Relaxed structures from a DFT study of these cases:
- (cyclopentadienyl)tris(dimethylamido)zirconium adsorbed on bare TiN(100)
- the reaction ZrCp(NMe2)3 → Zr(C5H5)(NMe2)2* + NMe2* (ZrCp(NMe2)3 = (cyclopentadienyl)tris(dimethylamido)zirconium) on bare TiN(100)
- the reaction ZrCp(NMe2)3 → Zr(NMe2)3* + C5H5* (ZrCp(NMe2)3 = (cyclopentadienyl)tris(dimethylamido)zirconium) on bare TiN(100)
- the reaction ZrCp(NMe2)3 → C11H22N3Zr* + H* (by C-H scission, with the H going to the surface's N; ZrCp(NMe2)3 = (cyclopentadienyl)tris(dimethylamido)zirconium) on bare TiN(100)

They can include metastable forms and reference structures, such as a clean host or a free molecule. Learned potentials proposed many of the starting structures, and made any amorphous part.

A slab (C11H23N55Ti52Zr), relaxed in r2SCAN+rVV10 with the first 52 atoms held:
142
Lattice="10.77 0 0 0 10.77 0 0 0 27.5" pbc="T T F"
N 0 0 6
Ti 2.071 0.414 6
N 4.142 0.828 6
Ti 6.214 1.243 6
N 8.285 1.657 6
Ti 10.356 2.071 6
N 1.657 2.485 6
Ti 3.728 2.9 6
N 5.799 3.314 6
Ti 7.87 3.728 6
N 9.942 4.142 6
Ti 1.243 4.557 6
N 3.314 4.971 6
Ti 5.385 5.385 6
N 7.456 5.799 6
Ti 9.527 6.214 6
N 0.828 6.628 6
Ti 2.9 7.042 6
N 4.971 7.456 6
Ti 7.042 7.87 6
N 9.113 8.285 6
Ti 0.414 8.699 6
N 2.485 9.113 6
Ti 4.557 9.527 6
N 6.628 9.942 6
Ti 8.699 10.356 6
Ti 0 0 8.112
N 2.071 0.414 8.112
Ti 4.142 0.828 8.112
N 6.214 1.243 8.112
Ti 8.285 1.657 8.112
N 10.356 2.071 8.112
Ti 1.657 2.485 8.112
N 3.728 2.9 8.112
Ti 5.799 3.314 8.112
N 7.87 3.728 8.112
Ti 9.942 4.142 8.112
N 1.243 4.557 8.112
Ti 3.314 4.971 8.112
N 5.385 5.385 8.112
Ti 7.456 5.799 8.112
N 9.527 6.214 8.112
Ti 0.828 6.628 8.112
N 2.9 7.042 8.112
Ti 4.971 7.456 8.112
N 7.042 7.87 8.112
Ti 9.113 8.285 8.112
N 0.414 8.699 8.112
Ti 2.485 9.113 8.112
N 4.557 9.527 8.112
Ti 6.628 9.942 8.112
N 8.699 10.356 8.112
Ti 2.072 0.415 10.22
N 4.144 0.826 10.228
Ti 6.22 1.215 10.229
N 8.283 1.656 10.237
Ti 10.35 2.063 10.225
N 1.652 2.486 10.234
Ti 3.724 2.901 10.218
N 5.8 3.312 10.23
Ti 7.864 3.759 10.23
N 9.936 4.146 10.236
Ti 1.232 4.557 10.22
N 3.316 4.972 10.232
Ti 5.411 5.405 10.216
Ti 9.494 6.231 10.25
N 0.821 6.625 10.23
Ti 2.903 7.041 10.224
Ti 0.384 8.692 10.218
N 2.487 9.112 10.23
Ti 4.596 9.524 10.214
Ti 8.677 10.323 10.245
N 10.763 10.767 10.231
N 7.455 5.809 10.27
N 4.985 7.46 10.265
N 9.111 8.283 10.262
N 6.634 9.932 10.268
Ti 7.07 7.874 10.407
Ti 0.014 0.022 12.223
Ti 4.125 0.832 12.217
Ti 8.281 1.662 12.218
Ti 1.656 2.488 12.23
Ti 5.783 3.308 12.212
Ti 9.944 4.133 12.225
Ti 3.305 4.96 12.219
Ti 0.855 6.615 12.222
Ti 2.486 9.118 12.205
N 5.363 5.375 12.311
Ti 4.929 7.448 12.268
N 0.452 8.707 12.298
N 4.537 9.528 12.31
N 2.072 0.414 12.392
N 6.196 1.256 12.353
N 10.352 2.074 12.395
N 3.721 2.902 12.388
N 7.859 3.709 12.357
N 1.242 4.551 12.391
Ti 7.436 5.777 12.413
N 9.548 6.195 12.375
N 2.904 7.042 12.41
Ti 9.168 8.292 12.395
Ti 6.606 9.954 12.41
N 8.71 10.38 12.374
N 7.046 7.87 12.649
H 0.8 7.621 14.519
H 0.335 9.855 14.506
H 4.429 0.087 14.609
H 5.764 4.109 14.601
N 9.603 8.378 14.612
N 6.373 9.985 14.649
H 7.952 0.632 14.684
H 9.232 4.978 14.722
N 7.224 5.66 14.652
H 5.111 5.738 14.811
H 10.315 6.384 14.78
H 4.453 9.101 14.813
H 9.468 10.487 14.817
H 6.346 1.309 14.901
H 8.018 3.72 14.89
C 10.611 7.399 15.023
Zr 7.468 7.954 14.98
C 10.148 9.67 15.029
C 5.949 5.091 15.079
C 4.978 10.02 15.082
C 6.983 0.452 15.154
C 8.261 4.755 15.165
H 0.05 7.461 16.098
H 10.391 9.679 16.098
H 7.135 0.457 16.24
H 5.911 4.901 16.157
H 4.875 10.177 16.161
H 8.376 4.792 16.255
H 5.093 7.507 17.217
C 6.154 7.707 17.25
C 7.187 6.748 17.339
C 6.767 8.976 17.341
H 7.055 5.684 17.386
C 8.418 7.413 17.408
C 8.155 8.806 17.41
H 6.256 9.92 17.388
H 9.382 6.937 17.501
H 8.88 9.599 17.505

A slab (C11H23N55Ti52Zr), relaxed in r2SCAN+rVV10 with the first 52 atoms held:
142
Lattice="10.77 0 0 0 10.77 0 0 0 27.5" pbc="T T F"
N 0 0 6
Ti 2.071 0.414 6
N 4.142 0.828 6
Ti 6.214 1.243 6
N 8.285 1.657 6
Ti 10.356 2.071 6
N 1.657 2.485 6
Ti 3.728 2.9 6
N 5.799 3.314 6
Ti 7.87 3.728 6
N 9.942 4.142 6
Ti 1.243 4.557 6
N 3.314 4.971 6
Ti 5.385 5.385 6
N 7.456 5.799 6
Ti 9.527 6.214 6
N 0.828 6.628 6
Ti 2.9 7.042 6
N 4.971 7.456 6
Ti 7.042 7.87 6
N 9.113 8.285 6
Ti 0.414 8.699 6
N 2.485 9.113 6
Ti 4.557 9.527 6
N 6.628 9.942 6
Ti 8.699 10.356 6
Ti 0 0 8.112
N 2.071 0.414 8.112
Ti 4.142 0.828 8.112
N 6.214 1.243 8.112
Ti 8.285 1.657 8.112
N 10.356 2.071 8.112
Ti 1.657 2.485 8.112
N 3.728 2.9 8.112
Ti 5.799 3.314 8.112
N 7.87 3.728 8.112
Ti 9.942 4.142 8.112
N 1.243 4.557 8.112
Ti 3.314 4.971 8.112
N 5.385 5.385 8.112
Ti 7.456 5.799 8.112
N 9.527 6.214 8.112
Ti 0.828 6.628 8.112
N 2.9 7.042 8.112
Ti 4.971 7.456 8.112
N 7.042 7.87 8.112
Ti 9.113 8.285 8.112
N 0.414 8.699 8.112
Ti 2.485 9.113 8.112
N 4.557 9.527 8.112
Ti 6.628 9.942 8.112
N 8.699 10.356 8.112
N 0 -0.001 10.232
Ti 2.078 0.417 10.22
N 4.146 0.828 10.238
Ti 6.215 1.232 10.234
N 8.284 1.658 10.231
Ti 10.359 2.071 10.22
N 1.661 2.489 10.236
Ti 3.734 2.912 10.226
N 5.8 3.319 10.239
Ti 7.862 3.756 10.223
N 9.942 4.146 10.228
Ti 1.244 4.561 10.223
N 3.322 4.976 10.237
Ti 9.496 6.218 10.225
N 0.827 6.63 10.235
Ti 2.928 7.047 10.223
Ti 0.405 8.697 10.232
N 2.487 9.115 10.23
Ti 4.574 9.508 10.23
Ti 8.69 10.335 10.212
Ti 5.405 5.415 10.263
N 7.454 5.8 10.266
N 4.972 7.457 10.267
N 9.101 8.277 10.252
N 6.628 9.928 10.254
Ti 7.026 7.847 10.367
Ti 0.006 0.013 12.22
Ti 4.139 0.839 12.225
Ti 8.297 1.659 12.21
Ti 1.662 2.486 12.231
Ti 5.798 3.303 12.235
Ti 9.963 4.137 12.222
Ti 3.305 4.963 12.233
Ti 0.828 6.631 12.213
Ti 2.472 9.129 12.225
N 7.89 3.702 12.312
N 9.545 6.211 12.339
N 2.871 7.049 12.315
Ti 9.119 8.288 12.277
N 4.544 9.545 12.341
Ti 6.63 9.948 12.278
N 8.711 10.371 12.329
N 2.074 0.423 12.388
N 6.223 1.244 12.402
N 10.361 2.072 12.387
N 3.729 2.9 12.394
N 1.246 4.563 12.393
N 5.374 5.366 12.394
Ti 7.483 5.775 12.404
Ti 4.938 7.475 12.405
N 0.411 8.706 12.399
N 7.032 7.857 12.569
H 9.533 9.132 14.409
H 7.275 10.651 14.415
H 9.438 4.241 14.52
H 2.79 8.709 14.527
H 7.307 3.358 14.595
H 2.769 6.407 14.611
N 7.686 5.435 14.68
N 4.555 7.533 14.683
H 5.854 4.37 14.769
H 4.25 5.435 14.754
H 9.727 5.986 14.777
H 4.297 9.631 14.786
C 9.073 5.156 15.036
C 3.775 8.712 15.043
C 6.896 4.258 15.074
C 3.763 6.357 15.077
Zr 6.738 7.406 15.12
C 8.714 9.076 15.118
C 7.535 9.871 15.123
H 9.193 4.924 16.102
H 3.515 8.733 16.109
H 6.904 4.09 16.152
H 3.622 6.289 16.157
C 8.78 8.396 16.362
C 6.886 9.673 16.369
H 9.561 7.717 16.674
H 5.966 10.142 16.687
N 6.128 6.497 16.977
C 7.669 8.788 17.132
H 7.918 5.423 17.309
H 4.451 7.738 17.315
C 7.041 5.781 17.839
C 5.122 7.067 17.843
H 7.444 8.449 18.129
H 6.558 4.914 18.319
H 4.509 6.289 18.328
H 7.409 6.416 18.668
H 5.571 7.653 18.667

A slab (C11H23N55Ti52Zr), relaxed in r2SCAN+rVV10 with the first 52 atoms held:
142
Lattice="10.77 0 0 0 10.77 0 0 0 27.5" pbc="T T F"
N 0 0 6
Ti 2.071 0.414 6
N 4.142 0.828 6
Ti 6.214 1.243 6
N 8.285 1.657 6
Ti 10.356 2.071 6
N 1.657 2.485 6
Ti 3.728 2.9 6
N 5.799 3.314 6
Ti 7.87 3.728 6
N 9.942 4.142 6
Ti 1.243 4.557 6
N 3.314 4.971 6
Ti 5.385 5.385 6
N 7.456 5.799 6
Ti 9.527 6.214 6
N 0.828 6.628 6
Ti 2.9 7.042 6
N 4.971 7.456 6
Ti 7.042 7.87 6
N 9.113 8.285 6
Ti 0.414 8.699 6
N 2.485 9.113 6
Ti 4.557 9.527 6
N 6.628 9.942 6
Ti 8.699 10.356 6
Ti 0 0 8.112
N 2.071 0.414 8.112
Ti 4.142 0.828 8.112
N 6.214 1.243 8.112
Ti 8.285 1.657 8.112
N 10.356 2.071 8.112
Ti 1.657 2.485 8.112
N 3.728 2.9 8.112
Ti 5.799 3.314 8.112
N 7.87 3.728 8.112
Ti 9.942 4.142 8.112
N 1.243 4.557 8.112
Ti 3.314 4.971 8.112
N 5.385 5.385 8.112
Ti 7.456 5.799 8.112
N 9.527 6.214 8.112
Ti 0.828 6.628 8.112
N 2.9 7.042 8.112
Ti 4.971 7.456 8.112
N 7.042 7.87 8.112
Ti 9.113 8.285 8.112
N 0.414 8.699 8.112
Ti 2.485 9.113 8.112
N 4.557 9.527 8.112
Ti 6.628 9.942 8.112
N 8.699 10.356 8.112
N 0 -0.001 10.232
Ti 2.068 0.425 10.234
N 4.138 0.829 10.238
Ti 6.207 1.241 10.22
N 8.285 1.658 10.232
Ti 10.364 2.092 10.213
Ti 3.712 2.919 10.23
N 5.798 3.312 10.23
Ti 7.88 3.729 10.231
Ti 5.356 5.38 10.222
N 7.458 5.797 10.235
Ti 9.559 6.208 10.225
N 4.964 7.451 10.237
Ti 7.042 7.866 10.223
N 9.113 8.281 10.227
Ti 0.423 8.672 10.223
N 2.485 9.108 10.239
Ti 4.551 9.514 10.226
N 6.624 9.938 10.236
Ti 8.696 10.355 10.22
N 1.657 2.499 10.254
N 9.954 4.15 10.253
N 3.312 4.969 10.267
N 0.831 6.627 10.266
Ti 2.88 7.011 10.262
Ti 1.26 4.58 10.367
Ti 10.758 -0.001 12.21
Ti 4.146 0.817 12.225
Ti 8.278 1.644 12.22
Ti 5.814 3.298 12.225
Ti 7.457 5.797 12.213
Ti 4.98 7.463 12.233
Ti 9.092 8.29 12.222
Ti 2.486 9.123 12.234
Ti 6.624 9.94 12.231
N 10.343 2.056 12.329
Ti 1.655 2.479 12.28
N 3.741 2.882 12.342
Ti 9.935 4.138 12.277
N 5.415 5.378 12.313
N 9.509 6.216 12.337
N 0.396 8.724 12.313
N 2.062 0.413 12.401
N 6.211 1.234 12.388
N 7.874 3.721 12.399
Ti 3.346 4.954 12.405
Ti 0.801 6.651 12.405
N 2.911 7.062 12.392
N 7.039 7.863 12.393
N 4.555 9.527 12.394
N 8.694 10.355 12.387
N 1.253 4.57 12.568
H 1.035 1.767 14.406
H 9.539 3.272 14.418
H 5.517 3.745 14.521
H 9.598 8.154 14.522
H 5.508 6.055 14.592
H 0.942 9.066 14.615
N 3.739 4.902 14.68
N 0.597 6.982 14.679
H 4.018 2.807 14.78
H 9.332 6.407 14.782
H 4.013 7.003 14.767
H 2.412 8.076 14.754
C 4.532 3.73 15.038
C 9.977 7.245 15.038
C 0.776 2.546 15.116
C 10.36 3.33 15.124
Zr 1.554 5.013 15.118
C 4.519 6.086 15.072
C 1.373 8.167 15.076
H 4.792 3.711 16.104
H 9.857 7.478 16.104
H 4.677 6.145 16.151
H 1.381 8.32 16.157
C 1.432 2.743 16.359
C 10.297 4.004 16.371
H 2.358 2.28 16.668
H 9.512 4.674 16.692
N 2.159 5.928 16.974
C 0.646 3.617 17.131
H 3.846 4.701 17.309
H 0.361 6.988 17.309
C 3.172 5.368 17.839
C 1.239 6.632 17.839
H 0.876 3.954 18.129
H 3.78 6.151 18.32
H 1.715 7.499 18.325
H 2.73 4.78 18.666
H 0.874 5.989 18.662

A slab (C11H23N55Ti52Zr), relaxed in r2SCAN+rVV10 with the first 52 atoms held:
142
Lattice="10.77 0 0 0 10.77 0 0 0 27.5" pbc="T T F"
N 0 0 6
Ti 2.071 0.414 6
N 4.142 0.828 6
Ti 6.214 1.243 6
N 8.285 1.657 6
Ti 10.356 2.071 6
N 1.657 2.485 6
Ti 3.728 2.9 6
N 5.799 3.314 6
Ti 7.87 3.728 6
N 9.942 4.142 6
Ti 1.243 4.557 6
N 3.314 4.971 6
Ti 5.385 5.385 6
N 7.456 5.799 6
Ti 9.527 6.214 6
N 0.828 6.628 6
Ti 2.9 7.042 6
N 4.971 7.456 6
Ti 7.042 7.87 6
N 9.113 8.285 6
Ti 0.414 8.699 6
N 2.485 9.113 6
Ti 4.557 9.527 6
N 6.628 9.942 6
Ti 8.699 10.356 6
Ti 0 0 8.112
N 2.071 0.414 8.112
Ti 4.142 0.828 8.112
N 6.214 1.243 8.112
Ti 8.285 1.657 8.112
N 10.356 2.071 8.112
Ti 1.657 2.485 8.112
N 3.728 2.9 8.112
Ti 5.799 3.314 8.112
N 7.87 3.728 8.112
Ti 9.942 4.142 8.112
N 1.243 4.557 8.112
Ti 3.314 4.971 8.112
N 5.385 5.385 8.112
Ti 7.456 5.799 8.112
N 9.527 6.214 8.112
Ti 0.828 6.628 8.112
N 2.9 7.042 8.112
Ti 4.971 7.456 8.112
N 7.042 7.87 8.112
Ti 9.113 8.285 8.112
N 0.414 8.699 8.112
Ti 2.485 9.113 8.112
N 4.557 9.527 8.112
Ti 6.628 9.942 8.112
N 8.699 10.356 8.112
N 0 0.002 10.231
Ti 2.075 0.412 10.218
N 4.147 0.828 10.235
Ti 6.22 1.25 10.224
N 8.286 1.658 10.237
Ti 10.349 2.098 10.23
N 1.655 2.487 10.227
Ti 3.727 2.898 10.22
N 5.807 3.316 10.23
Ti 7.893 3.761 10.245
Ti 1.203 4.559 10.214
N 3.312 4.972 10.229
Ti 5.416 5.391 10.219
Ti 2.895 7.043 10.224
N 4.978 7.458 10.229
Ti 0.389 8.678 10.217
N 2.484 9.112 10.232
Ti 4.569 9.527 10.221
N 6.634 9.937 10.236
Ti 8.704 10.326 10.229
N 9.935 4.151 10.269
N 7.458 5.801 10.263
N 0.813 6.623 10.264
Ti 7.075 7.853 10.251
N 9.114 8.274 10.269
Ti 9.499 6.208 10.41
Ti 0.015 0.005 12.213
Ti 4.143 0.824 12.23
Ti 8.289 1.654 12.218
Ti 1.674 2.48 12.214
Ti 5.784 3.29 12.223
Ti 3.314 4.965 12.204
Ti 4.944 7.468 12.222
Ti 2.495 9.123 12.218
Ti 6.625 9.951 12.225
N 1.262 4.556 12.308
N 5.346 5.376 12.296
Ti 0.87 6.638 12.266
N 0.435 8.709 12.315
N 2.078 0.413 12.388
N 6.218 1.239 12.395
N 10.373 2.058 12.355
N 3.727 2.9 12.393
N 7.861 3.703 12.376
Ti 9.965 4.134 12.415
Ti 7.4 5.788 12.395
N 2.895 7.04 12.41
N 7.021 7.888 12.374
Ti 9.132 8.303 12.41
N 4.558 9.532 12.392
N 8.71 10.375 12.355
N 9.523 6.214 12.654
H 5.464 4.212 14.505
H 4.991 6.448 14.506
H 1.412 3.296 14.611
N 6.959 5.697 14.611
H 0.011 9.976 14.615
H 8.649 2.689 14.728
N 10.215 4.121 14.655
N 9.326 8.42 14.653
H 7.317 9.097 14.698
H 7.106 3.587 14.803
H 1.346 5.048 14.812
H 6.239 7.688 14.789
H 0.668 8.348 14.822
H 10.267 2.025 14.891
H 8.525 10.359 14.885
C 6.423 4.4 15.024
Zr 9.091 6.131 14.983
C 5.945 6.67 15.02
C 0.841 4.118 15.084
C 10.597 8.993 15.089
C 9.631 2.875 15.168
C 8.282 9.323 15.155
H 6.185 4.384 16.095
H 5.726 6.599 16.092
H 0.949 3.969 16.164
H 10.629 9.177 16.169
H 8.15 9.283 16.242
H 9.514 2.861 16.259
H 0.674 6.631 17.227
C 9.807 5.12 17.349
C 10.388 6.404 17.259
C 9.33 7.337 17.344
H 10.341 4.19 17.396
C 8.414 5.255 17.413
C 8.116 6.641 17.412
H 9.435 8.405 17.39
H 7.711 4.443 17.505
H 7.141 7.091 17.502

A slab (C11H23N55Ti52Zr), relaxed in r2SCAN+rVV10 with the first 52 atoms held:
142
Lattice="10.77 0 0 0 10.77 0 0 0 27.5" pbc="T T F"
N 0 0 6
Ti 2.071 0.414 6
N 4.142 0.828 6
Ti 6.214 1.243 6
N 8.285 1.657 6
Ti 10.356 2.071 6
N 1.657 2.485 6
Ti 3.728 2.9 6
N 5.799 3.314 6
Ti 7.87 3.728 6
N 9.942 4.142 6
Ti 1.243 4.557 6
N 3.314 4.971 6
Ti 5.385 5.385 6
N 7.456 5.799 6
Ti 9.527 6.214 6
N 0.828 6.628 6
Ti 2.9 7.042 6
N 4.971 7.456 6
Ti 7.042 7.87 6
N 9.113 8.285 6
Ti 0.414 8.699 6
N 2.485 9.113 6
Ti 4.557 9.527 6
N 6.628 9.942 6
Ti 8.699 10.356 6
Ti 0 0 8.112
N 2.071 0.414 8.112
Ti 4.142 0.828 8.112
N 6.214 1.243 8.112
Ti 8.285 1.657 8.112
N 10.356 2.071 8.112
Ti 1.657 2.485 8.112
N 3.728 2.9 8.112
Ti 5.799 3.314 8.112
N 7.87 3.728 8.112
Ti 9.942 4.142 8.112
N 1.243 4.557 8.112
Ti 3.314 4.971 8.112
N 5.385 5.385 8.112
Ti 7.456 5.799 8.112
N 9.527 6.214 8.112
Ti 0.828 6.628 8.112
N 2.9 7.042 8.112
Ti 4.971 7.456 8.112
N 7.042 7.87 8.112
Ti 9.113 8.285 8.112
N 0.414 8.699 8.112
Ti 2.485 9.113 8.112
N 4.557 9.527 8.112
Ti 6.628 9.942 8.112
N 8.699 10.356 8.112
Ti 2.073 0.415 10.22
N 4.145 0.827 10.227
Ti 6.221 1.216 10.229
N 8.283 1.655 10.237
Ti 10.35 2.064 10.224
N 1.653 2.486 10.234
Ti 3.725 2.902 10.218
N 5.8 3.312 10.23
Ti 7.864 3.759 10.23
N 9.936 4.146 10.236
Ti 1.231 4.557 10.221
N 3.315 4.972 10.233
Ti 5.41 5.405 10.216
Ti 9.495 6.231 10.25
N 0.822 6.626 10.229
Ti 2.904 7.041 10.224
Ti 0.384 8.692 10.219
N 2.487 9.112 10.23
Ti 4.596 9.524 10.214
Ti 8.677 10.323 10.245
N 10.763 10.768 10.231
N 7.455 5.809 10.27
N 4.986 7.46 10.265
N 9.111 8.283 10.263
N 6.634 9.932 10.269
Ti 7.07 7.875 10.407
Ti 0.015 0.023 12.222
Ti 4.126 0.833 12.217
Ti 8.281 1.661 12.219
Ti 1.656 2.489 12.23
Ti 5.783 3.309 12.212
Ti 9.944 4.132 12.224
Ti 3.305 4.961 12.219
Ti 0.855 6.616 12.223
Ti 2.485 9.118 12.204
N 5.364 5.374 12.314
Ti 4.928 7.447 12.268
N 0.452 8.708 12.298
N 4.537 9.528 12.308
N 2.072 0.414 12.393
N 6.196 1.256 12.354
N 10.352 2.074 12.395
N 3.722 2.901 12.387
N 7.86 3.709 12.357
N 1.241 4.552 12.392
Ti 7.436 5.779 12.412
N 9.547 6.195 12.372
N 2.904 7.044 12.41
Ti 9.168 8.295 12.394
Ti 6.607 9.953 12.411
N 8.71 10.38 12.375
N 7.047 7.87 12.649
H 0.795 7.614 14.505
H 0.337 9.85 14.516
H 4.417 0.079 14.596
H 5.769 4.116 14.61
N 9.602 8.375 14.612
H 7.948 0.621 14.715
H 9.238 4.962 14.692
N 7.235 5.662 14.653
N 6.362 9.981 14.652
H 5.123 5.747 14.824
H 10.309 6.38 14.778
H 4.442 9.094 14.807
H 9.469 10.484 14.816
H 6.34 1.307 14.891
H 8.016 3.719 14.901
C 10.609 7.394 15.016
Zr 7.467 7.956 14.982
C 10.147 9.665 15.034
C 5.96 5.097 15.087
C 4.965 10.015 15.075
C 6.967 0.448 15.162
C 8.273 4.754 15.158
H 0.059 7.456 16.089
H 10.382 9.674 16.105
H 8.412 4.804 16.245
H 5.927 4.908 16.166
H 4.854 10.178 16.153
H 7.092 0.457 16.252
H 5.104 7.45 17.232
C 7.22 6.751 17.342
C 6.159 7.68 17.257
C 6.736 8.966 17.344
H 7.118 5.683 17.391
C 8.432 7.45 17.408
C 8.129 8.836 17.407
H 6.199 9.895 17.394
H 9.409 7.004 17.502
H 8.83 9.65 17.498

A slab (C11H23N55Ti52Zr), relaxed in r2SCAN+rVV10 with the first 52 atoms held:
142
Lattice="10.77 0 0 0 10.77 0 0 0 27.5" pbc="T T F"
N 0 0 6
Ti 2.071 0.414 6
N 4.142 0.828 6
Ti 6.214 1.243 6
N 8.285 1.657 6
Ti 10.356 2.071 6
N 1.657 2.485 6
Ti 3.728 2.9 6
N 5.799 3.314 6
Ti 7.87 3.728 6
N 9.942 4.142 6
Ti 1.243 4.557 6
N 3.314 4.971 6
Ti 5.385 5.385 6
N 7.456 5.799 6
Ti 9.527 6.214 6
N 0.828 6.628 6
Ti 2.9 7.042 6
N 4.971 7.456 6
Ti 7.042 7.87 6
N 9.113 8.285 6
Ti 0.414 8.699 6
N 2.485 9.113 6
Ti 4.557 9.527 6
N 6.628 9.942 6
Ti 8.699 10.356 6
Ti 0 0 8.112
N 2.071 0.414 8.112
Ti 4.142 0.828 8.112
N 6.214 1.243 8.112
Ti 8.285 1.657 8.112
N 10.356 2.071 8.112
Ti 1.657 2.485 8.112
N 3.728 2.9 8.112
Ti 5.799 3.314 8.112
N 7.87 3.728 8.112
Ti 9.942 4.142 8.112
N 1.243 4.557 8.112
Ti 3.314 4.971 8.112
N 5.385 5.385 8.112
Ti 7.456 5.799 8.112
N 9.527 6.214 8.112
Ti 0.828 6.628 8.112
N 2.9 7.042 8.112
Ti 4.971 7.456 8.112
N 7.042 7.87 8.112
Ti 9.113 8.285 8.112
N 0.414 8.699 8.112
Ti 2.485 9.113 8.112
N 4.557 9.527 8.112
Ti 6.628 9.942 8.112
N 8.699 10.356 8.112
Ti 2.072 0.379 10.225
N 4.14 0.824 10.227
Ti 6.212 1.24 10.224
N 8.285 1.653 10.233
Ti 10.357 2.063 10.219
N 1.658 2.481 10.236
Ti 3.73 2.89 10.219
N 5.799 3.315 10.235
Ti 7.868 3.737 10.218
N 9.939 4.147 10.23
Ti 1.24 4.569 10.221
N 3.314 4.975 10.23
Ti 5.384 5.389 10.222
N 7.458 5.804 10.236
Ti 9.53 6.247 10.24
Ti 2.879 7.071 10.232
N 4.971 7.459 10.236
Ti 7.069 7.878 10.229
Ti 4.532 9.524 10.23
N 6.627 9.941 10.228
Ti 8.718 10.327 10.219
N 0.826 6.632 10.258
N 9.122 8.287 10.271
N 2.477 9.11 10.27
N 0.004 10.76 10.267
Ti 0.415 8.688 10.403
Ti 4.141 0.837 12.226
Ti 8.273 1.668 12.219
Ti 1.661 2.498 12.22
Ti 5.801 3.311 12.23
Ti 9.931 4.119 12.213
Ti 3.336 4.955 12.211
Ti 7.45 5.794 12.228
Ti 4.967 7.456 12.22
Ti 6.635 9.956 12.216
Ti 10.76 0.049 12.27
N 2.065 0.433 12.324
Ti 0.841 6.575 12.282
N 7.023 7.877 12.333
N 4.57 9.538 12.328
N 8.696 10.377 12.318
N 6.216 1.247 12.387
N 10.355 2.072 12.398
N 3.727 2.9 12.388
N 7.868 3.726 12.386
N 1.245 4.544 12.364
N 5.389 5.385 12.39
N 9.513 6.189 12.37
N 2.922 7.025 12.367
Ti 9.114 8.287 12.436
Ti 2.482 9.109 12.436
N 0.414 8.693 12.661
H 3.774 0.354 14.41
H 7.188 9.737 14.405
H 2.272 5.719 14.52
H 10.375 5.302 14.578
H 6.989 7.442 14.675
N 8.857 8.434 14.682
H 4.772 9.064 14.658
N 2.672 9.315 14.673
H 3.852 7.551 14.815
H 2.06 0.575 14.865
H 8.39 6.366 14.853
H 8.706 10.55 14.866
Zr 0.474 8.373 15.023
C 8.115 9.648 15.014
C 2.934 10.713 15.013
C 7.985 7.342 15.128
C 3.881 8.604 15.106
C 0.187 5.847 15.304
C 1.582 6.081 15.265
H 3.288 0.058 16.042
H 7.737 9.633 16.041
H 7.833 7.359 16.218
H 4.021 8.658 16.197
C 10.463 6.401 16.513
C 1.932 6.777 16.452
H 2.922 7.074 16.746
N 0.223 9.702 16.664
H 9.445 6.372 16.855
H 9.078 8.951 17.131
H 2.279 9.717 17.141
C 0.773 6.947 17.222
H 1.446 0.464 17.514
C 9.804 9.671 17.497
C 1.339 10.14 17.486
H 9.308 10.65 17.57
H 0.716 7.443 18.178
H 10.055 9.366 18.524
H 1.21 9.807 18.526
